DFT results

| Crystal | Symmetry | Method | Density of electronic states g(E) within roughly 0.4 eV on either side of the Fermi level [states/eV per atom] |
|---|---|---|---|
| tetragonal Ta₂NbSi₂ | P4/mbm | DFT (LDA) | 0.571 |